VPd2Au in #160, (11-20) surface plane, film 4.1 angstroms in thickness by GGA-PBEsol -> surface energy 1.85 J/m2